DFT results

When a neutral Al vacancy (site 3 of 4) in ScGaAl4N6 (space group P3m1, #156) (36-atom cell, chemical potentials of the pure elements) is calculated with DFT-HSE06, the defect formation enthalpy ΔHf is 9.70 eV.